First-principles data

At the HSE06 level, N_O point defect close to the interface of amorphous Al2O3 on amorphous InGaZnO4 (z = 6.6 Å into a-InGaZnO4 (z = 0 at interface 2), bonding neighbors: 2 Ga, 1 In, 1 Zn) (remark: one site in one model; a metastable level; the glass itself may hold the carrier; includes a wider rearrangement of the stack; not converged with the cell's size; its depth differs with its charge; this method missed its lab check) shows a thermodynamic transition level ε(+1/0) relative to the valence band maximum of amorphous InGaZnO4 of 1.86 eV, a thermodynamic transition level (+1/0), energy below the conduction band minimum of amorphous InGaZnO4 of 0.76 eV, a thermodynamic transition level ε(+1/0) relative to the valence band maximum of amorphous Al2O3 of 1.80 eV and a thermodynamic transition level (+1/0), energy below the conduction band minimum of amorphous Al2O3 of 3.64 eV.
According to HSE06, interstitial In near the interface of amorphous SiO2 on amorphous InGaZnO4 (model 2) (0.6 Å into the amorphous SiO2 from interface 1, bonded to 6 O at charge +3, bonded to 6 O at charge +1) (remark: one site in one model; one charge is only metastable; includes a wider rearrangement of the stack; not converged with the cell's size; this method missed its lab check) has a thermodynamic transition level ε(+3/+2) relative to the valence band maximum of amorphous InGaZnO4 of 3.04 eV, a thermodynamic transition level (+3/+2), energy below the conduction band minimum of amorphous InGaZnO4 of -0.41 eV, a thermodynamic transition level ε(+3/+2) relative to the valence band maximum of amorphous SiO2 of 4.48 eV and a thermodynamic transition level (+3/+2), energy below the conduction band minimum of amorphous SiO2 of 3.00 eV.
According to HISS, C_O point defect close to the interface of amorphous HfO2 on amorphous InGaZnO4 (at a depth of 6.7 Å in amorphous InGaZnO4 from interface 1) (remark: one site in one model; one charge is only metastable; the glass itself may hold the carrier; includes a wider rearrangement of the stack; an unsure charge correction; the same calculation in HSE06 missed its lab check) has a thermodynamic transition level ε(+6/+4) relative to the valence band maximum of amorphous InGaZnO4 of 4.50 eV and a thermodynamic transition level ε(+6/+2) relative to the valence band maximum of amorphous InGaZnO4 of 3.71 eV.